r²SCAN+U predicts that KMnPdF₅ in Amm2, orthorhombic has a mass density of 4.21 g/cc.

r2SCAN gives Hf₃N₄ in Pnma, orthorhombic a magnetic moment of 0.0 μ_B/atom.

PBE gives Hf₄Ni₇Ga₄ in P4̄3m, cubic a magnetic moment of 0.0 μ_B/atom.

r2SCAN predicts that Ta₅V₇B₈ in Amm2, orthorhombic has a volume of 11 Å³/atom.

HSE06 predicts that Mn₂FeMoO₆ in R3, rhombohedral has a HSE06 band gap of 0.82 eV.

PBEsol predicts that Rh₂TiAl in Fm3̄m, cubic has a mass density of 8.42 g/cc and an electronic DOS g(EF) of 0.79 per eV per atom.

r2SCAN gives Nb₃W₃Re₂C₂ in P4mm, tetragonal (no spin) a mass density of 14.44 g/cc, a cohesive energy of 7.67 eV/atom and an electronic DOS g(EF) of 0.29 per eV per atom.

r²SCANh gives RbTlW₂O₈ in C2/c, monoclinic an E_form of -2.0 eV/atom.

r2SCAN gives CsRbAu2 in Fm-3m an E_form of -0.3 eV/atom.

r2SCAN predicts that RbLi₄Br₅ in I4̄, tetragonal has a volume of 29 Å³/atom.

r2SCAN predicts that Li2SO4·H2O in P21 has a mass density of 2.08 g/cc, a ΔE vs. competing phases of -2 meV atom⁻¹ and a cohesive energy of 4.24 eV/atom. As measured, Li2SO4·H2O (P21) has a density of 2.06 g/cm³ (given as specific gravity).

r2SCAN gives TmTaRu₂ in Fm3̄m, cubic an E_form of -0.5 eV/atom.

r2SCAN gives SrPd2B2C in I4/mmm a volume of 13 Å³/atom.

r2SCAN predicts that Ge₂SeS₃ in C2, monoclinic has an E_form of -0.4 eV/atom.

the free ion's multiplets predicts that Heusler HoAg₂In has a theoretical free-ion effective moment per f ion at 300 K of 10.5 μ_B.

r2SCAN predicts that LiTl₂ in I4/mmm, tetragonal has a volume of 24 Å³/atom.

r2SCAN gives AgPdF₆ in P1̄, triclinic a volume of 13 Å³/atom.

rev-vdW-DF2 gives Cu₂GeTe₂ in R3̄m, rhombohedral a mass density of 6.74 g/cc, a ΔE vs. competing phases of 110 meV atom⁻¹ and an electronic DOS g(EF) of 0.01 per eV per atom.

HSE06 gives NbI2Br3 in C2/m a theoretical electronic band gap of 1.9 eV.

HSE06 gives LuAgTe2 in P21/m a theoretical Eg (direct) of 1.78 eV.

PBEsol against the same mixture predicts that Ru₈B₇P in Amm2, orthorhombic (compare: mixture) has an energy above the competing phase assemblage at the GGA-PBEsol level of 30 meV atom⁻¹.

HSE06 gives CsK₂Lu₃O₆ in Cmcm, orthorhombic a magnetic moment of 0.0 μ_B/atom.

r²SCAN+rVV10 gives RbMnSe₂ in I4̄m2, tetragonal a max. atomic moment of 3.91 μ_B, a volume magnetization μ0M of 0.42 T, a spin polarization ratio at the Fermi energy (absolute value) of 100 % and a ferromagnetic stabilization energy relative to the lowest competing magnetic order of 24 meV per magnetic atom.

r²SCAN+U predicts that MnF₃ in R3̄m, rhombohedral has a max. atomic moment of 3.11 μ_B, a volume magnetization μ0M of 0.00 T and a ferromagnetic stabilization energy relative to the lowest competing magnetic order of -14 meV per magnetic atom. When MnF3 (monoclinic, C2/c) is measured, the ordered moment is 4 μB (for Mn, neutron diffraction).